Calculated properties

When the recoil ejection of P from the surface of adsorbate-free GaP(110) (single trajectory, P bonded to 3 Ga atoms of the slab and 0.01 Å lower than the highest atom, given 8.15 eV of kinetic energy along the outward normal, 1.25 nm² supercell, T = 0 K) is calculated with r2SCAN molecular dynamics, the instantaneous restoring force experienced by P at time 7.69 fs is 2.92 eV/Å, the instantaneous restoring force experienced by P at time 16.18 fs is 4.02 eV/Å, the instantaneous restoring force experienced by P at time 24.52 fs is 3.38 eV/Å, the instantaneous restoring force experienced by P at time 36.72 fs is 1.85 eV/Å, the instantaneous restoring force experienced by P at time 51.26 fs is 1.24 eV/Å and the instantaneous restoring force experienced by P at time 70.74 fs is 0.55 eV/Å.